Simulation summary

hydroxylated α-Al2O3(0001), with 15.3 bridging OH per nm², C atom (in a molecule with no bond to the surface; bonded to O and Ru; one of 3 alike) of intact adsorbed tricarbonyl(1,3-cyclohexadiene)ruthenium, coverage 0.73 per nm² by r2SCAN on r2SCAN+rVV10 geometries => Bader atomic charge q(C) in the electronic ground state 0.97 e, spread of the C 1s initial-state shifts across like atoms (highest minus lowest) 0.06 eV
bare monoclinic-phase ZrO2 (-111) substrate, C atom (bonded to 3 H and C; 2.1 Å above the adsorbate-free surface's top heavy atom; one of 2 alike) of intact adsorbed GaEt3, coverage 0.75 per nm² by r2SCAN on r2SCAN+rVV10 geometries => Bader atomic charge q(C) in the electronic ground state 0.01 e, Bader charge on core-ionised C, counting the hole's positive charge -1.09 e, screening electrons gained by the adsorbate with the core hole (Bader count, which overstates charge transfer) 0.10, spread of the C 1s initial-state shifts across like atoms (highest minus lowest) 0.06 eV
bare Ir(111), C atom (bonded to 3 H and C; one of 6 alike) of intact adsorbed W(NtBu)2(NMe2)2, coverage 0.63 per nm² by r2SCAN on r2SCAN+rVV10 geometries => Bader atomic charge q(C) in the electronic ground state 0.07 e, spread of the C 1s initial-state shifts across like atoms (highest minus lowest) 0.33 eV
4H-CSi, F–Ti defect pair (F_i–Ti_Si), 4H polytype, charge -1, on the Si site with 4 C at 1.89 to 1.90 Å, atom: C with 3 Si at 1.83 to 1.89 Å, 1 Ti at 2.06 Å and 1 F at 2.33 Å, 2.1 Å from the defect by r2SCAN meta-GGA => ground-state q_Bader(C) -2.46 e, shift in the QTAIM atomic charge of C from its value in the defect-free crystal 0.27 e
clean β-Si3N4(0001) surface, C atom (bonded to 2 H, N and C; C-N 1.46 Å, C-C 1.53 Å; one of 3 alike) of intact adsorbed Hf(NEtMe)4, coverage 0.67 per nm² by r2SCAN on r2SCAN+rVV10 geometries (remark: the surface is metastable, as it has a lower form; partly dissociated, with a bond stretched by over 18%) => Bader atomic charge q(C) in the electronic ground state 0.41 e, Bader charge on core-ionised C, counting the hole's positive charge -0.73 e, screening electrons gained by the adsorbate with the core hole (Bader count, which overstates charge transfer) 0.21, spread of the C 1s initial-state shifts across like atoms (highest minus lowest) 0.19 eV
hydroxylated bixbyite In2O3(111) surface with 3.4 bridging OH groups per nm², C atom (in C12H33HfN4; bonded to 2 H, N and C; C-N 1.46 Å, C-C 1.52 Å; one of 2 alike) of reacted Hf(NEtMe)4 (turned into C12H33HfN4 (with H from the slab, on O)), coverage 0.56 per nm² by r2SCAN on r2SCAN+rVV10 geometries (remark: other products may be lower) => Bader atomic charge q(C) in the electronic ground state 0.35 e, Bader charge on core-ionised C, counting the hole's positive charge -0.73 e, screening electrons gained by the adsorbate with the core hole (Bader count, which overstates charge transfer) 0.11
bare monoclinic-phase HfO2 (-111) substrate, C atom (bonded to O and Co; one of 5 alike) of intact adsorbed dicobalt hexacarbonyl tert-butylacetylene, coverage 0.76 per nm² by r2SCAN on r2SCAN+rVV10 geometries (remark: at best metastable, as a reacted form is lower) => Bader atomic charge q(C) in the electronic ground state 1.01 e, spread of the C 1s initial-state shifts across like atoms (highest minus lowest) 0.50 eV
bare SnO2 rutile (110) surface, C atom (in C5HF6O2; bonded to 3 F and C; one of 2 alike) of reacted hexafluoroacetylacetone (enol) (split into C5HF6O2 (on Sn) and H (on O)), coverage 0.78 per nm² by r2SCAN on r2SCAN+rVV10 geometries (remark: other products may be lower) => Bader atomic charge q(C) in the electronic ground state 1.89 e, Bader charge on core-ionised C, counting the hole's positive charge 0.92 e, screening electrons gained by the adsorbate with the core hole (Bader count, which overstates charge transfer) 0.16, spread of the C 1s initial-state shifts across like atoms (highest minus lowest) 0.06 eV
clean AlN(10-10), C atom (in C9H24HfN3; bonded to 3 H and N; C-N 1.47 Å) of reacted Hf(NEtMe)4 (split into C9H24HfN3 (on Al and N) and C3H8N (on Al)), coverage 0.59 per nm² by r2SCAN on r2SCAN+rVV10 geometries (remark: other products may be lower) => Bader atomic charge q(C) in the electronic ground state 0.32 e, Bader charge on core-ionised C, counting the hole's positive charge -0.78 e, screening electrons gained by the adsorbate with the core hole (Bader count, which overstates charge transfer) 0.17
adsorbate-free cubic-phase TaN(100) with structural distortion, C atom (bonded to H and 2 C, and to Ta of the surface; one of 2 alike) of intact adsorbed thiophene, coverage 0.65 per nm² by r2SCAN on r2SCAN+rVV10 geometries (remark: the thin slab distorts; the surface is metastable, as it has a lower form) => Bader atomic charge q(C) in the electronic ground state -0.14 e, Bader charge on core-ionised C, counting the hole's positive charge -1.29 e, screening electrons gained by the adsorbate with the core hole (Bader count, which overstates charge transfer) 0.76
hydroxylated h-La2O3(0001) with 10.0 OH nm⁻², C atom (in C6H17HfN2O; bonded to 3 H and N; one of 2 alike) of the adsorbed product of the step O-Hf(NEtMe)3* + H2O → O-Hf(NEtMe)2(OH)* + HNEtMe (earlier: Hf(NEtMe)4 binds at O-H and loses NEtMe as HNEtMe), coverage 0.83 per nm² by r2SCAN on r2SCAN+rVV10 geometries (remark: one of several forms of this termination; the surface is metastable, as it has a lower form; the product may have lower forms) => Bader atomic charge q(C) in the electronic ground state 0.41 e, spread of the C 1s initial-state shifts across like atoms (highest minus lowest) 0.10 eV
bare NiSi(010), in the setting Pnma, whose b is the shortest axis, C atom (bonded to 2 H, N and C; one of 2 alike) of intact adsorbed SiH3(NEt2), coverage 0.89 per nm² by r2SCAN on r2SCAN+rVV10 geometries (remark: the thin slab distorts; the surface is metastable, as it has a lower form) => Bader atomic charge q(C) in the electronic ground state 0.28 e, Bader charge on core-ionised C, counting the hole's positive charge -0.80 e, screening electrons gained by the adsorbate with the core hole (Bader count, which overstates charge transfer) 0.48, spread of the C 1s initial-state shifts across like atoms (highest minus lowest) 0.14 eV
bare Ru(0001), C atom (bonded to H, 2 C and Hf; one of 5 alike) of intact adsorbed HfCp2Cl2, coverage 0.99 per nm² by r2SCAN on r2SCAN+rVV10 geometries (remark: partly dissociated, with a bond stretched by over 18%) => Bader atomic charge q(C) in the electronic ground state -0.31 e, Bader charge on core-ionised C, counting the hole's positive charge -1.30 e, screening electrons gained by the adsorbate with the core hole (Bader count, which overstates charge transfer) 0.71, spread of the C 1s initial-state shifts across like atoms (highest minus lowest) 0.14 eV
bare TiO2 anatase (101) surface, C atom (bonded to O and Mo; one of 6 alike) of intact adsorbed Mo(CO)6, coverage 0.86 per nm² by r2SCAN on r2SCAN+rVV10 geometries => Bader atomic charge q(C) in the electronic ground state 0.92 e, Bader charge on core-ionised C, counting the hole's positive charge 0.38 e, screening electrons gained by the adsorbate with the core hole (Bader count, which overstates charge transfer) 0.07, spread of the C 1s initial-state shifts across like atoms (highest minus lowest) 0.16 eV
Si(100)(2×1) with 0.5 ML OH and 0.5 ML H paired on each dimer, with OH confined to one side of the row, C atom (in C16H41HfN4; bonded to 3 H and C; one of 8 alike) of reacted Hf(NEt2)4 (turned into C16H41HfN4 (with H from the slab, on O)), coverage 0.42 per nm² by r2SCAN on r2SCAN+rVV10 geometries (remark: the surface is metastable, as it has a lower form; other products may be lower) => Bader atomic charge q(C) in the electronic ground state 0.06 e, Bader charge on core-ionised C, counting the hole's positive charge -1.07 e, screening electrons gained by the adsorbate with the core hole (Bader count, which overstates charge transfer) 0.10, spread of the C 1s initial-state shifts across like atoms (highest minus lowest) 0.53 eV
siloxane-terminated α-quartz SiO2(0001) surface, C atom (bonded to 3 H and C; one of 2 alike) of intact adsorbed AlMe2(OiPr), coverage 0.70 per nm² by r2SCAN on r2SCAN+rVV10 geometries => Bader atomic charge q(C) in the electronic ground state 0.03 e, Bader charge on core-ionised C, counting the hole's positive charge -1.10 e, screening electrons gained by the adsorbate with the core hole (Bader count, which overstates charge transfer) 0.06
clean Cu(111) surface, C atom (bonded to 3 H and C) of intact adsorbed (1,3-cyclohexadiene)(methylcyclopentadienyl)iridium, coverage 0.67 per nm² by r2SCAN on r2SCAN+rVV10 geometries (remark: partly dissociated, with a bond stretched by over 18%) => Bader atomic charge q(C) in the electronic ground state -0.01 e, Bader charge on core-ionised C, counting the hole's positive charge -1.14 e, screening electrons gained by the adsorbate with the core hole (Bader count, which overstates charge transfer) 0.56
bare Ta(110), C atom (in C2H6N; bonded to 3 H and N; one of 2 alike) of the adsorbed product of the step Hf(NMe2)4 → Hf(NMe2)3* + NMe2*, coverage 0.81 per nm² by r2SCAN on r2SCAN+rVV10 geometries (remark: the product may have lower forms) => Bader atomic charge q(C) in the electronic ground state 0.34 e, Bader charge on core-ionised C, counting the hole's positive charge -0.79 e, screening electrons gained by the adsorbate with the core hole (Bader count, which overstates charge transfer) 0.57, spread of the C 1s initial-state shifts across like atoms (highest minus lowest) 0.20 eV
amorphous InGaZnO4 with 6.9 OH per nm², C atom (bonded to H, 2 C and Pt) of intact adsorbed Pt(MeCp)Me3, coverage 0.86 per nm² by r2SCAN on r2SCAN+rVV10 geometries (remark: one small patch, and a learned potential made the glass; the surface is metastable, as it has a lower form; partly dissociated, with a bond stretched by over 18%; a bond of the surface opens) => Bader atomic charge q(C) in the electronic ground state -0.14 e, Bader charge on core-ionised C, counting the hole's positive charge -1.21 e, screening electrons gained by the adsorbate with the core hole (Bader count, which overstates charge transfer) 0.18
clean Co(0001) surface, C atom (bonded to 2 H, C and S) of intact adsorbed BuSH, coverage 1.19 per nm² by r2SCAN on r2SCAN+rVV10 geometries (remark: at best metastable, as a reacted form is lower) => Bader atomic charge q(C) in the electronic ground state -0.11 e, Bader charge on core-ionised C, counting the hole's positive charge -1.08 e, screening electrons gained by the adsorbate with the core hole (Bader count, which overstates charge transfer) 0.69
one carbon atom introduced into the amorphous W4N structure, in one cell, at the most stable site, with nearby atoms W 2.14, W 2.14, W 2.17, W 2.26, W 2.29, W 2.42, W 2.43 Å away by r2SCAN meta-GGA (remark: a learned potential made the glass) => Bader charge QB of carbon -1.58 e, approximate partial atomic volume of carbon 3.0 Å3, Δr_max over all host atoms (found for W) 0.26 Å
buckled-dimer Si0.5Ge0.5(100)p(2×2) surface without adsorbates, C atom (bonded to 3 C and Ru) of intact adsorbed Ru(EtCp)2, coverage 0.82 per nm² by r2SCAN on r2SCAN+rVV10 geometries (remark: one random arrangement of the alloy; partly dissociated, with a bond stretched by over 18%) => Bader atomic charge q(C) in the electronic ground state -0.07 e
clean β-Ga2O3(010) surface, C atom (bonded to 3 H and C) of intact adsorbed acetic acid, coverage 0.73 per nm² by r2SCAN on r2SCAN+rVV10 geometries (remark: the surface is metastable, as it has a lower form; at best metastable, as a reacted form is lower; a bond of the surface opens) => Bader atomic charge q(C) in the electronic ground state -0.01 e, Bader charge on core-ionised C, counting the hole's positive charge -1.14 e, screening electrons gained by the adsorbate with the core hole (Bader count, which overstates charge transfer) 0.23
clean Rh(111) surface, C atom (in C5H5; bonded to H and 2 C, and to Rh of the surface; one of 5 alike) of reacted RuCp2 (split into C5H5Ru (on Rh) and C5H5 (on Rh)), coverage 1.01 per nm² by r2SCAN on r2SCAN+rVV10 geometries (remark: other products may be lower) => Bader atomic charge q(C) in the electronic ground state -0.10 e, Bader charge on core-ionised C, counting the hole's positive charge -1.17 e, screening electrons gained by the adsorbate with the core hole (Bader count, which overstates charge transfer) 0.87, spread of the C 1s initial-state shifts across like atoms (highest minus lowest) 0.33 eV